Simulation summary

formula, space group, system, method, remark, top zone-centre optical mode [cm-1]
Sc2HfC2, Immm, -, GGA-PBEsol, without LO-TO splitting, 628
Hf2NbSb, P4/mmm, -, PET-OMat-S (machine-learned potential), without LO-TO splitting, 191
Zn2AlBiO6, R3, -3% biaxial strain in the (11-20) plane, r2SCAN meta-GGA, without LO-TO splitting, 669
ordered Mg0.25Hg0.25Zn0.5S, I-42m, -, r2SCAN meta-GGA, without LO-TO splitting, 375
TaTiSi, I4/mmm, -, r2SCAN meta-GGA, without LO-TO splitting, 414
Mg2PdO4, Cmmm, -, WC, without LO-TO splitting, 595
VCoSi, F-43m, -, GGA-PBEsol, without LO-TO splitting, 374
Ge3Sn2C3, Fmm2, -, r2SCAN meta-GGA, without LO-TO splitting, 617
ordered Ba0.5Ca0.5Ge2S5, P1, -, SevenNet-l3i5 (machine-learned potential), without LO-TO splitting, 400
GePtO4, I4_1md, -, HSE06 hybrid DFT, without LO-TO splitting, 863
SrRuO3 (SRO), I4/mcm, "(110) biaxial strain, ε = +0.5%", r2SCAN meta-GGA, without LO-TO splitting, 641
Pt3CuAl2, P4/mmm, -, GGA-PBEsol, without LO-TO splitting, 330
Ga2AsSb, P-4m2, +0.75% biaxial strain in the (001) plane, r2SCAN meta-GGA, without LO-TO splitting, 253
In2SiS, R-3m, -, r2SCAN meta-GGA, without LO-TO splitting, 252
SeO2 (selenium(IV) oxide), P4_2/mbc, "(001) biaxial strain, ε = -1%", rVV10, without LO-TO splitting, 868
elpasolite Rb2NaAlF6, Fm-3m, -, GGA-PBEsol, without LO-TO splitting, 561
CsAuS3, C2/c, -, HSEsol, without LO-TO splitting, 470
BaCrNiAs2, I-4m2, "(100) biaxial strain, ε = +1.2%", r2SCAN meta-GGA, doubtful; without LO-TO splitting, 280
MgAgCuIn, F-43m, -, GGA-PBEsol, without LO-TO splitting, 225
CsCdClBr2, P2_1/m, -, MACE-MPA-0 (machine-learned potential), without LO-TO splitting, 243
Al5N2P2Sb, R3m, "under uniaxial strain of +2.25% in the [11-20] direction, other dimensions fixed", r2SCAN meta-GGA, without LO-TO splitting, 724
Sc4As3S, Cmmm, "(001) biaxial strain, ε = +1%", HSE06 hybrid DFT, without LO-TO splitting, 288
CdHgZn2S4, P-42m, +5.4% shear strain between [110] and [001], Hartree-Fock+SOC, without LO-TO splitting, 313
ordered In0.4Ga0.4Al0.2As, I-4m2, "(001) biaxial strain, ε = +0.8%", HSE06 hybrid DFT, without LO-TO splitting, 364
ordered Cd0.5Hg0.5S, I-42d, "+1.5% (100) biaxial strain, out-of-plane dimension fixed", GGA-PBEsol, without LO-TO splitting, 271
CaAuZn2Si, I4mm, "-3.6% uniaxial strain along [100], other dimensions held", GGA-PBEsol, without LO-TO splitting, 361
CdPb3Ga4O10, P1, -, GGA-PBEsol, without LO-TO splitting, 709
LaAg2Al2, I4/mmm, -, rev-vdW-DF2, without LO-TO splitting, 345
RbNaTeCl6, P312, "under uniaxial strain of -3.6% in the [1-100] direction, other dimensions fixed", r2SCAN meta-GGA, without LO-TO splitting, 282
LiPd2H, Fd-3m, -, MACE-MPA-0 (machine-learned potential), without LO-TO splitting, 1256
epsilon-Au3In, -, "(001) biaxial strain, ε = -0.75%", GGA-PBEsol, without LO-TO splitting, 163
GaAlNP, P3m1, -, r2SCAN meta-GGA, without LO-TO splitting, 731